Crystal; Space group; System; Method; Remark; Result
a-SiO2 surface with OH coverage of 4.1 nm⁻²; -; "etch step (*O)2Si(OH)2 + H2O(g) → (*O)Si(OH)3 + *OH (H2O breaking the Si-O back bond; once the site has reacted with 1 H2O), at the Si that starts bonded to O at 1.61, O at 1.63, O at 1.63 and O at 1.63 Å, whose 1.63 Å bond breaks, 1.45 nm² cell"; r²SCAN+rVV10; "one patch of a glass that a learned potential made; one site of one small amorphous model; the surface is metastable, as it has a lower form; charges from the smooth valence density"; total Bader charge of the atoms that came from the gas (with the products adsorbed) -0.10 e
elementary step CHCHCHC* + * → CCHCHC* + H* on Mo(110); -; -; r²SCAN+rVV10//rev-vdW-DF2; the same calculation in rev-vdW-DF2 missed its lab check; activation barrier from the adsorbed reactant 0.66 eV
low-density amorphous InGaZnO4 (4.75 g/cm³); -; "O atom (of a hydroxyl; neighbours Zn at 2.00 Å (which has 4 O), Zn at 2.01 Å (4 O), Zn at 2.06 Å (4 O); H at 0.998 Å; 1.0 Å from the defect) at interstitial H (charge -1; as a hydroxyl; nearest metals Zn at 2.4 Å, Zn at 2.4 Å, Zn at 2.5 Å, Zn at 2.5 Å and Ga at 2.6 Å)"; HSE06 ΔSCF on r²SCAN geometries; "a learned potential made the glass; it may ionize in a larger cell; metals trap two of the electrons, and in HSE06 such forms are almost never as stable as charge +1; without the cell's charged background, about 0.2 eV higher per unit of positive charge"; core-level O 1s binding-energy shift (relative to its element's mean in the defect-free film) 0.98 eV
H-covered 4H-SiC(000-1); -; reaction SiHCl(g) + H* → SiH2Cl* (insertion in a surface bond) at a surface C atom, 0.98 nm² cell; transition-state theory on rev-vdW-DF2//r²SCAN+rVV10; not checked against measurements; "log10 of the rate of crossing the barrier in s⁻¹ (from the gas at 1 Torr, per free site, 1100 °C) -0.2; log10 of the rate of crossing the barrier in s⁻¹ (from the gas at 1 Torr, per free site, 1350 °C) 0.3; log10 of the rate of crossing the barrier in s⁻¹ (from the gas at 1 Torr, per free site, 1600 °C) 0.6; log10 of the rate constant of crossing the barrier in s⁻¹ (from the adsorbed state, 1100 °C) 8.6"
RuAl; Pm-3m; randomly distributed N interstitials, 2.8 per 100 lattice sites; DFT (PBEsol); -; "typical distance from N to the nearest N 5.44 Å; typical distance from N to the nearest Al 1.83 Å; typical distance from N to the nearest Ru 2.09 Å; typical distance from Al to the nearest Al 2.95 Å; typical distance from Al to the nearest Ru 2.56 Å; typical distance from Ru to the nearest Ru 2.94 Å"
amorphous In-Ga-Zn-O (In:Ga:Zn = 1:4:1); -; "O atom (bonded to 2 Ga and 1 Zn; 3.23 Å from the defect) at an O vacancy holding one H (charge +1; as H on metal; the missing O was bonded to 1 In and 2 Ga; nearest metals Ga at 1.7 Å, Ga at 1.9 Å, In at 2.2 Å, Ga at 3.4 Å and In at 3.4 Å)"; LAK on r²SCAN geometries; "such values missed their lab check; a learned potential made the glass"; quadrupole coupling C_Q of ¹⁷O 5.24 MHz
B2 NiAl; -; Ag(Ni) center; DFT (PBEsol); not checked against measurements; isotropic principal value of the elastic dipole (positive if it expands the crystal) 8.6 eV
monoclinic HfO2(001)/amorphous SiO2 stack; -; "O atom (bonded to 1 Si at 1.65 Å and 2 Hf at 2.11 to 2.37 Å; 1.6 Å from the defect's centre; 0.1 Å into the amorphous SiO2 from the interface) at an O vacancy with added 2 H (charge +2; 0.1 Å into the monoclinic HfO2 from the interface) in a stack"; r²SCAN ΔSCF on HSE06 geometries; "atoms' shifts narrowly missed their lab check; one small model of the interface; includes this model's interface dipole"; core-level O 1s binding-energy shift (relative to the mean line inside the monoclinic HfO2 without the defect) 1.87 eV
electron-impact ion-pair formation from gas-phase WF5Cl giving WF5⁺ and Cl⁻; -; -; B2GP-PLYP-D3(BJ)//ωB97X-D3(BJ); not checked against measurements; thermochemical threshold energy at 0 K 8.81 eV
elementary step CH3CH(CH3)NCHCHNH* → CH3CH(CH3)NCHCHN* + H* at the Ni/Si-terminated (111) surface of NiSi; -; -; harmonic transition-state theory on r²SCAN+rVV10//rev-vdW-DF2; "the same calculation in rev-vdW-DF2 missed its lab check on barriers; the surface itself rearranges"; "log10 of the forward rate constant in s⁻¹ (200 °C) 0.2; log10 of the forward rate constant in s⁻¹ (300 °C) 2.7; log10 of the forward rate constant in s⁻¹ (400 °C) 4.4"
MnP-type RhSi(010) roughened by a half-monolayer strip of its own atoms between two straight steps; -; steps about 12.8 Å apart, 142 Å² surface cell; LAK + Boltzmann transport; the same calculation in r2SCAN missed its lab check on pure metals; "diffuseness 1 - p of electron scattering (share of drift momentum lost, 0 if specular) 0.857; added resistivity times thickness per surface of a thick film (averaged over current directions) 173.74 μΩ cm nm; added resistivity times thickness per surface of a thick film (current along [100], parallel to the steps) 299.05 μΩ cm nm; added resistivity times thickness per surface of a thick film (current along [001], across the steps) 48.77 μΩ cm nm"
Cu(111) slab with a NH adsorbate layer; -; 0.9 nm² cell; rev-vdW-DF2; "the surface itself rearranges; at best metastable in rev-vdW-DF2; may be far too high, as forms that rebuild the surface were set aside"; "work function (10.0 per nm²) 3.72 eV; mean Bader charge per adsorbate (10.0 per nm²) -0.75 e; work function (11.1 per nm²) 3.92 eV; mean Bader charge per adsorbate (11.1 per nm²) -0.70 e"
reaction CoH(g) → Co(g) + H(g); -; -; B2GP-PLYP-D3(BJ)//ωB97X-D3(BJ); "not checked against measurements; the double hybrid and the other functionals disagree; spin-contaminated; an electronic state is unsure"; bond dissociation energy at 0 K 1.84 eV
one Re atom on free-standing monolayer 1H-MoS2 with one S vacancy in the upper face; -; -; HSE06+rVV10 on r²SCAN+rVV10 geometries; "not checked against measurements; from below, a trap on the path costs more to leave; assumes that the spin changes freely"; "barrier to pass through the sheet from where it lands (from above) 3.48 eV; barrier to pass through the sheet from where it lands (from below) 0.47 eV"
chlorinated monoclinic HfO2(-111), with 2.3 terminal Cl and 6.9 bridging Cl per nm²; -; MoCl5 adsorbed, 1.31 nm² cell, gas at 10 Pa; transition-state theory on optB88-vdW//r²SCAN+rVV10; "not checked against measurements; includes the strain of a crowded layer"; log10 of the equilibrium fractional coverage by the intact molecule, ignoring reactions (250 °C) -7.6
gaseous InMe(SiMe3); -; name: methyl(trimethylsilyl)indium; ωB97M-V//ωB97X-D3(BJ); -; "change in the cation's energy on relaxing from the neutral's geometry -0.92 eV; change in the anion's energy on relaxing from the neutral's geometry -0.54 eV"